Computed values

| formula | symmetry | system | functional | remark | result |
|---|---|---|---|---|---|
| (110) CuBS2 surface | I-42d | 5.3 Å slab | PBEsol | - | mean distance to the nearest neighbour 1.948 Å; distance between the film's outermost nuclei 4.298 Å; shortest distance between two atoms 1.791 Å |
| (100) FeB-type TiSi surface | Pnma | 9.7 Å slab | LDA | doubtful: it includes the strain energy of another functional's geometry | surface energy 2.8 J/m² |
| In2Al5AsP6 | Cm | - | PBEsol | - | energy of formation -0.4 eV per atom |
| KBe2BO3F2 | R32 | neutral O_i defect, relative to the pure elements, supercell of 36 atoms | LDA | doubtful: it includes the strain energy of another functional's geometry | defect formation energy 1.7 eV |
| ferroelectric LiTaO3 | R3c | N substituting for O, 8.33% N | r2SCAN | - | net spin moment of the cell 1 μB; largest spin moment on one atom 0.557 μB |
| SnCN2H5Br3 | Amm2 | - | LDA | - | energy of formation -0.7 eV per atom |
| Mg2SnSiN4 | I-4 | (100) surface, 4.7 Å film | PBEsol | - | electron affinity 3.6 eV |
| AgCd2CCl | Pm | neutral Cl_i defect, relative to the pure elements, supercell of 30 atoms | PBE | - | defect formation energy 1.3 eV |
| SnGeSeTe | P21/m | atomically thin sheet, 2L | LDA | - | electron affinity 4.3 eV |
| Fe2InSb | P21 | - | PET-OMat-S (machine-learned potential) | - | energy of formation 0.3 eV per atom |
| Zn4SeS2Te | Amm2 | - | Stillinger-Weber (force field) | - | transverse speed of sound in a polycrystal 2.707 km/s; elastic Debye temperature 317.7 K |
| (11-20) ZrSiC2 surface | P63mc | 8.2 Å slab | HSE06@PBE | - | ionization potential 4.0 eV |